When the aqueous Ge–Si cleavage intermediate of Ge(SiH$_{3}$)(OH)$_{2}$-SiH$_{3}$ (cluster model for SiGe) with H$_{2}$F$_{3}$⁻ as the attacking species (3 further explicit waters, etchant at 1 mol/L, direct path with no adduct; at this point: with the bond broken and a new group on the center) is calculated with B3LYP-D4/C-PCM, the internuclear distance of the scissile Ge–Si bond to the leaving group is 4.590 Å, the germanium–fluorine distance in the new bond is 1.792 Å and the angle of the new bond relative to the bond to the leaving group is 88 degrees.

When a Zn atom (bonded to 4 O at 1.98 to 2.11 Å) in a-InZnO (In:Zn = 1:2) (defect-free, quenched sample 2) is calculated with r2SCAN (remark: such values missed their lab check; a learned potential made the glass), the nuclear quadrupole coupling constant C_Q of ⁶⁷Zn is 26.0 MHz and the quadrupolar asymmetry is 0.33.

We ran rev-vdW-DF2 on Ir(CF3C(O)CC(CF3)O)(CO)2 adsorbed on Ir(111) and found that its d$_{min}$(Ir_ads-Ir_surf) is 2.56 Å, its nearest surface Ir distance from adsorbate C is 2.00 Å, its nearest surface Ir distance from adsorbate O is 2.06 Å, its largest Ir-C bond length inside the adsorbate is 2.04 Å, its largest C-O bond length inside the adsorbate is 1.37 Å and its intra-adsorbate Ir–O bond length is 1.98 Å.

When thermal atomic layer deposition of Al$_{3}$Ta from TaI$_{5}$, followed by Al(CH$_{3}$)$_{3}$ and then H$_{2}$, on the Al-terminated Al$_{3}$Ta(110) surface (doses: 10 Pa for 2 s then 100 Pa for 10 s then 100 Pa for 10 s, with 5 s purges) is calculated with a mean-field microkinetic model on rev-vdW-DF2 (worse than guessing on published processes) (remark: this model missed its lab check; growth from the precursor alone may be false; saturation is unsure, as dense layers rebuild the surface; no growth of Al3Ta, with solid C favoured; that may be false, as this functional puts deposition too far uphill), the net growth per cycle (GPC) of Al at 300 °C is 0.00 atoms/nm² and the net growth per cycle (GPC) of Ta at 300 °C is 0.00 atoms/nm².

When an As-for-C substitution in CN$_{4}$Si$_{2}$ [Aea2, no. 41] is calculated with r2SCAN (remark: this charge state isn't settled), the distance between As and its nearest neighbor N in the -3 charge state is 1.72 Å and the off-centre displacement of the As atom at charge -3 is 0.98 Å.

When HfO$_{2}$ (Pca2₁) ((001) film at 0% biaxial strain, uniform polarization reversal with oxygen crossing the cation planes, through Pbcm) is calculated with PBEsol (remark: not checked against measurements), the switching barrier E$_{b}$ is 172.6 meV per formula unit and the switched charge density along c divided by two (P$_{s}$) is 67.7 μC/cm².

We ran rev-vdW-DF2 on Mo(C$_{6}$H$_{6}$)$_{2}$(ads) on Mo(321) and found that its ΔE$_{ZPE}$ upon adsorption is -0.22 eV, its sum of net atomic Bader charges over the adsorbate is -1.76 e, its work function change upon adsorption at one adsorbate per 1.67 nm² is -0.69 eV and its highest-frequency harmonic mode of the adsorbate is 3140 cm⁻¹.

When vacancy-compensated Be-substituted B1-Al$_{0.75}$Sc$_{0.25}$N (dopant cation fraction 6.25%, 2.08% of N sites empty) (stress-free, one quasi-random Al33Sc12Be3N47 cell) is calculated with r2SCAN (remark: not checked against measurements), the a-axis length is 4.177 Å.

We ran ωB97M-V without VV10//ωB97X-D3(BJ) on gaseous Nb(OMe) (name: methoxoniobium) and found that its dipole moment μ is 0.92 D.

We ran optB88-vdW//rev-vdW-DF2 on CH$_{3}$CH$_{2}$CH$_{2}$CH$_{2}$(a) → CH$_{3}$CH$_{2}$CH$_{2}$CH(a) + H(a) on the Rh(211) facet (remark: not checked against measurements) and found that its surface reaction energy ΔE, each adsorbate in its own cell is -0.18 eV.

When monoclinic (P21/c) ZrO2 with Ce on 6.25% of the cation sites (clamped to the polar phase's (001) plane at -3% biaxial strain, in its own lowest orientation, one quasi-random Zr30Ce2O64 cell) is calculated with HSE06 on r2SCAN+rVV10 geometries (remark: not checked against measurements; the monoclinic phase is strongly distorted), the calculated band gap E$_{g}$ (counting any defect levels) is 4.44 eV.

We ran r2SCAN+rVV10 on the reaction SiH4(g) → SiH3* + H* (dissociative adsorption) at the two atoms of one dimer (bare Si and bare Si) on clean (2×1)-reconstructed Si$_{0.5}$Ge$_{0.5}$(001) under −2.0% epitaxial strain, matched to Si (2.36 nm² cell) (remark: one random arrangement of the alloy) and found that its ZPE contribution to the surface reaction barrier E$_{a}$, referenced to the adsorbed reactant is -0.03 eV, its zero-point vibrational contribution to the energy of the activated complex, relative to the separated reactants is 0.02 eV, its ΔZPE_ads before reaction is 0.04 eV and its zero-point energy correction to the reaction energy from the separated reactants to the product is 0.06 eV.